Computed values

At the r2SCAN+D3(BJ) level, the (100) surface of In2Ga2BAs5 (space group I-4m2) (7.9 Å film) shows an electron affinity of 4.38 eV.
According to r2SCAN+rVV10, Sn substituting for Ta in TaCo2Al (space group Fm-3m) (1 in 8) has a density of states N(E) averaged over approximately EF ± 0.4 eV of 0.220 states/eV per atom, a spin polarization near the Fermi level of 95.72 %, a net μ_spin per cell of 15 Bohr magnetons and a maximum local spin moment of 1.195 Bohr magnetons.
According to PBEsol+DMFT, a neutral Pb-on-Ni antisite in Na2NiPbO4 (space group P2/m) (32-atom cell) has a largest local d moment surviving at long times in the paramagnet of 1.885 Bohr magnetons and a largest instantaneous d-shell moment m_inst of 1.919 Bohr magnetons.
According to HSEsol, UTcC2 (space group No. 62) has a density of states N(E) averaged over approximately EF ± 0.4 eV of 0.718 states/eV per atom.
According to MGGAC, a sheet of HfS2 (space group R-3m) (2 layers) has a direction-averaged hole mass mh (harmonic mean) of 0.290 m_e.
At the DFT-HSE06 level, a thin film exposing the (100) face of Tc2P3 (roughly 10 angstroms thick) shows a density of states N(E) averaged over approximately EF ± 0.2 eV of 0.343 states/eV per atom.
According to DFT-PBEsol, Fe5Pt2PdNi2 (space group No. 123) has a lattice parameter along the a axis of 2.625 Å, a c of 17.98 Å, a mass per unit volume of 11.97 g/cm3, an avg. NN distance rNN of 2.540 Å and a smallest interatomic separation of 2.480 Å.
At the WC level, In4NAs3 (space group No. 38) shows a density of states N(E) averaged over approximately EF ± 0.4 eV of 0.183 states/eV per atom.
At the DFT-PBEsol level, Ag4Co3IrTe8 (space group No. 166) shows an average volume per atom of 24.7 Å^3/atom.
At the DFT-r2SCAN level, Pt6Ag3AuCu4 (space group No. 1) shows a calculated energy gap of 0.00 eV.
At the DFT-PBEsol level, an Y substitutional on Sc in B2 ScAu (1 out of 16) shows an energy of substitution of 0.05 eV.
At the HISS level, the CoIn(10-10) surface (space group No. 191) (10.4-Å-thick slab) shows an E_vac − EF of 3.91 eV.
According to HISS, Sr6PdZn (space group No. 163) has a density of states N(E) averaged over approximately EF ± 0.4 eV of 0.761 states/eV per atom.
According to HSE12s, Mn substituting for Ti (site 1 of 6) in Ti5O9 (space group P-1) (1 in 10) has a net μ_spin per cell of 7 Bohr magnetons and a maximum local spin moment of 4.227 Bohr magnetons.
At the DFT-PBEsol level, a neutral interstitial H atom in GaAl6As6Sb (space group No. 8) (42-atom supercell, elemental reference states) shows a formation energy of 1.38 eV.
At the DFT-r2SCAN level, a Nb substitutional on Ti (site 3 of 3) in HfTi3Al2C2 (space group No. 156) (1 out of 12) shows a lattice parameter along the a axis of 3.119 Å, a c of 13.87 Å, an average of the 3 shortest interatomic distances from the doping site of 2.159 Å and a volume change per atom of 0.251 %.
According to DFT-PBEsol, the (010) surface of InGaPSb (space group Cm) (8.5 Å film) has a surface energy of 0.50 J/m2.
According to rVV10, a sheet of W2ReS4Se2 (space group Cm) (1 layer) (remark: doubtful) has an E_vac − EF of 4.32 eV.
At the DFT-r2SCAN level, Ru2Al11Pb (space group No. 44) (two dopants in close proximity) shows a minimum Pb–Pb separation of 2.938 Å.
At the r2SCAN+D3(BJ)-ATM level, the In3Ga2P4Sb(010) surface (space group No. 8) (6.2-Å-thick slab) shows an electron affinity of 4.59 eV.
At the DFT-r2SCAN level, the MnFe3PtNi3(110) surface (space group No. 99) (9.2-Å-thick slab) shows an E_vac − EF of 4.59 eV.
According to rev-vdW-DF2, an In substitutional on Sn (site 2 of 4) in TaSn4S6Se4 (space group No. 156) (1 out of 12) has a density of states N(E) averaged over approximately EF ± 0.4 eV of 0.396 states/eV per atom.
According to HSEsol, ErMn2Ge2 (space group No. 139) has a calculated energy gap of 0.00 eV.
According to DFT-r2SCAN, a Ni substitutional on Cu in Ba2Cu2Cd2S5 (space group No. 12) (1 out of 6) has an energy of substitution of 0.42 eV.